According to TASK, an O vacancy near the interfaces of HfO2 over SiO2 on Si(110) (in HfO2 (amorphous), distance 4.8 Å to the first SiO2–HfO2 boundary, interface 2, site with 3-fold hafnium coordination) (remark: one site in one model; one charge is only metastable; the same calculation in HSE06 missed its lab check) has a +1/0 trap level above the silicon valence band edge of 1.21 eV. At the ωB97M-V//ωB97X-D3(BJ) level, the gas-phase ion-pair formation e⁻ + Si(vinyl)Cl2 → Si(vinyl)Cl⁺ + Cl⁻ + e⁻ (remark: not checked against measurements) shows a reaction threshold energy from thermochemistry at 0 K of 8.08 eV. According to LAK on r2SCAN geometries, β-Ga2O3 (C2/m) with Sn on 1.67% of the Ga sites (6.3×10²⁰ cm⁻³) (periodic array of neutral dopants, site beside 6 O, at the undoped r2SCAN lattice, site symmetry m, no spin-orbit coupling) (remark: the same calculation in HSE06 missed its lab check) has a calculated ΔEg on doping (host-like band edges) of -0.038 eV. According to PBEsol on r2SCAN geometries, the extrinsic stacking fault on (111) in GaAs in F-43m (remark: not checked against measurements) has a fault energy per unit area of 46.2 mJ/m². According to r2SCAN+rVV10, the etch step (*Ge)3GeF + H2O(g) → (*Ge)2GeF(OH) + *GeH (H2O breaking the Ge-Ge back bond) on Ge(111) surface with each topmost Ge atom bonded to one H atom (supercell cross-section 1.25 nm²) has a ZPE correction to the activation energy from the adsorbed state of -0.13 eV, a ZPE(TS) − ZPE(separated reactants) of -0.07 eV, a zero-point vibrational energy (ZPVE) correction to the pre-reaction adsorption energy of 0.06 eV and a zero-point energy difference, product minus isolated reactants of 0.00 eV. According to r2SCAN+rVV10, one Mg atom on defect-free freestanding single-layer 1T-PtSe2 (remark: not checked against measurements; may not be converged; a trap on the path costs more to leave) has a cross-layer diffusion barrier starting at the landing site of 1.00 eV. At the PBEsol ΔSCF on r2SCAN geometries level, a Sb substitutional on Al in α-alumina in R-3c, #167 (charge -2, atom: Sb with 3 O at 2.10 Å, part of the defect) (remark: such values missed their lab check, which had only other elements) shows a Sb 3d BE shift referenced to the antimony-on-aluminum defect with charge +2 of -5.61 eV. At the scalar-relativistic r2SCAN level, an isolated pair of neutral O and Hf atoms (lowest electronic state found, positive if the Hf end is positive) shows an electric dipole moment μ(r = 1.1 Å) of -2.68 D, an electric dipole moment μ(r = 1.2 Å) of -1.42 D, an electric dipole moment μ(r = 1.3 Å) of -0.21 D, an electric dipole moment μ(r = 1.4 Å) of 0.87 D and an electric dipole moment μ(r = 1.5 Å) of 1.84 D.